Computed values

crystal; space group; case; functional; cell volume per atom [Å³/atom]
Au6MgAl; Fm-3m; -; PET-OMat-S (machine-learned potential); 17.5
ordered CaSe₀.₅Te₀.₅; No. 166; -; PET-OMAD-S (machine-learned potential); 28.1
Co₄Cr; No. 87; -; MEAM (force field); 11.1
La2PtCu3; Pmm2; -; HSE06; 21.5
ZnNiGe; No. 74; -; PET-OMat-S (machine-learned potential); 15.4
Cu6SnWSe4S4; Imm2; +1.6% biaxial strain in the (010) plane; PBEsol; 20.9
dimanganese nitride; No. 194; under 6 GPa; LDA; 8.1
NiCuBa₂Ge₆; No. 38; under 4 GPa; HSE06; 19.7
OsTiTe; No. 216; -; PBEsol; 19.1
MgAs₂O₆; No. 12; -; MACE-MPA-0 (machine-learned potential); 13.0
vanadium aluminum carbide MAX phase; No. 194; ε_[11-20] = -1%, uniaxial; r2SCAN+D3(BJ)-ATM; 11.6
InAgZr₂; No. 47; -; PET-OMAD-S (machine-learned potential); 20.1
Hf3TaC; Pm-3m; -; SevenNet-l3i5 (machine-learned potential); 18.5
GaAg₃; No. 221; -; LDA; 15.8
ordered Mg₀.₂₅Zn₀.₅Cd₀.₂₅Te; No. 6; -; r2SCAN; 31.4
ZnNiAuHf; No. 216; -; HSE06; 15.9